DFT results

[PdCl<sub>3</sub>(OH)]²⁻ dianion in the aqueous phase, square planar, spin multiplicity 1 by B3LYP-D4/C-PCM with no outer waters → r(O–H) for the most positive H 0.970 angstrom, ZPE 41.9 kJ/mol, co-ordination number of the palladium centre 4